Simulation summary

- bond scission of adsorbed AlHF2 that gives AlF2* and H* on tungsten (110): harmonic transition-state theory on optB88-vdW//rev-vdW-DF2 (remark: the same calculation in rev-vdW-DF2 missed its lab check on barriers) log10 of the forward rate constant in s⁻¹ (200 °C) 13.0, log10 of the forward rate constant in s⁻¹ (300 °C) 13.1, log10 of the forward rate constant in s⁻¹ (400 °C) 13.1, log10 of the backward rate constant in s⁻¹ (300 °C, per site at unit coverages) 12.6, log10 of the reaction probability per collision from the gas (300 °C) 0.0